First-principles data

* a-InGaZnO₄ at a low density of 5.53 g/cm³, O atom (bonded to 2 Ga and 1 Zn; 3.51 Å from the defect) at an O vacancy (charge 0; the missing O was bonded to 2 Ga and 2 Zn; nearest metals Ga at 1.2 Å, Zn at 1.8 Å, Zn at 1.9 Å, Ga at 2.6 Å and Ga at 2.9 Å): LAK on r2SCAN geometries (remark: such values missed their lab check; a learned potential made the glass) ¹⁷O QCC (C_Q) 4.53 MHz
* amorphous InGaZnO_x (In/Ga/Zn molar ratio 4/1/1), O atom (bonded to 2 In and 1 Zn at 2.05 to 2.12 Å), pristine, quenched model 4: HSE06 on r2SCAN geometries (remark: such values missed their lab check; a learned potential made the glass) ¹⁷O QCC (C_Q) 4.77 MHz
* amorphous InGaZnO_x (In/Ga/Zn molar ratio 3/1/2), O atom (bonded to 2 In, 1 Ga and 1 Zn; 2.54 Å from the defect) at interstitial H (charge -1; as H on metal; nearest metals In at 1.8 Å, Ga at 2.2 Å, Zn at 2.3 Å, In at 3.1 Å and In at 3.3 Å): r2SCAN (remark: such values missed their lab check; a learned potential made the glass; usually not the lowest form at this charge) ¹⁷O QCC (C_Q) 3.39 MHz, asymmetry ηQ of the quadrupole coupling tensor 0.51
* amorphous InGaZnO_x (In/Ga/Zn molar ratio 1/1/2), O atom (neighbours Zn at 1.99 Å (which has 4 O), In at 2.09 Å (6 O), In at 2.10 Å (6 O), Zn at 2.11 Å (3 O); 2.53 Å from the defect) at interstitial H (charge -1; as H on metal; nearest metals Zn at 1.6 Å, Zn at 1.9 Å, Zn at 2.6 Å, Ga at 2.8 Å and Zn at 3.2 Å): HSE06 on r2SCAN geometries (remark: such values missed their lab check; a learned potential made the glass; usually not the lowest form at this charge) ¹⁷O QCC (C_Q) 1.95 MHz, asymmetry ηQ of the quadrupole coupling tensor 0.27